{"formula": "Ca2Ag3F8", "sg": "C2/m", "xc": "r2SCAN", "average Bader volume per Ag atom [Å³]": 15.8, "average Bader volume per Ca atom [Å³]": 11.6, "average Bader volume per F atom [Å³]": 13.5}
{"formula": "LiV2(PO4)3", "sg": "P21/c", "xc": "r2SCAN+U", "average Bader volume per Li atom [Å³]": 3.2, "average Bader volume per V atom [Å³]": 6.8, "average Bader volume per P atom [Å³]": 2.8, "average Bader volume per O atom [Å³]": 15.2}